Calculated properties

According to r²SCAN+rVV10, PtIrBr7 (P-1) has a net magnetic moment of 0.00 μB per atom. At the DFT-r2SCAN level, monoclinic Fe2P3O10Cl (C2) shows a theoretical least direct gap of 2.17 eV. According to r²SCAN+U, Gd2NiMnO6 double perovskite has a shear modulus of 88 GPa and a Young's modulus of 228 GPa. At the r²SCAN+rVV10 level, monoclinic Ga2Sn2O3 (P2/m) shows a formation energy of -1.46 eV per atom. According to r²SCAN+rVV10, Cu6Sn5O16 (P-1) has a net magnetic moment of 0.00 μB per atom. At the DFT-r2SCAN level, trigonal Mo2CoSn (P3) shows a formation energy of 0.08 eV per atom. According to DFT-r2SCAN, trigonal Ge2IrO6 (P-3m1) has a volume of 11.6 Å³ per atom. According to the learned potential PET-MAD, at its own relaxed structure and not DFT's, monoclinic Ba2CuBO5 (P2_1/m) has a volume in a learned potential, at its own relaxed structure of 15.88 Å³ per atom, a formation energy in a learned potential, at its own relaxed structures of -2.355 eV per atom and an energy above rivals in a learned potential, at its own relaxed structures of 79 meV per atom. At the DFT-r2SCAN level, monoclinic La2MnCd2P4 (P2_1/m) shows a volume of 24.1 Å³ per atom. At the DFT-r2SCAN level, cubic Fe3Ge (Pm-3m) shows a bulk modulus of 170 GPa. At the DFT-r2SCAN level, a (110)-oriented surface of tetragonal V3O7 (I4/mmm) shows a surface energy of 0.37 J/m². At the DFT-r2SCAN level, orthorhombic CeCoB4 (Pbam) shows a bulk modulus of 198 GPa.